Simulation summary

At the DFT (r2SCAN) level, the bound F–vacancy pair, with the vacancy on the Ta site, in ditantalum carbide (P-3m1) (remark: not checked against measurements) shows a base-10 logarithm of the number of vacancies per host atom needed to bind half of the fluorine atoms at 100 °C of -39.5, a base-10 logarithm of the number of vacancies per host atom needed to bind half of the fluorine atoms at 400 °C of -22.2 and a base-10 logarithm of the number of vacancies per host atom needed to bind half of the fluorine atoms at 800 °C of -14.2.

At the DFT (r2SCAN) level, vacancy-trapped fluorine in vanadium metal (Im-3m) (remark: not checked against measurements; run without spin, though r2SCAN would give the crystal moments) shows a base-10 logarithm of the number of vacancies per host atom needed to bind half of the fluorine atoms at 100 °C of -17.8, a base-10 logarithm of the number of vacancies per host atom needed to bind half of the fluorine atoms at 400 °C of -10.0 and a base-10 logarithm of the number of vacancies per host atom needed to bind half of the fluorine atoms at 800 °C of -6.4.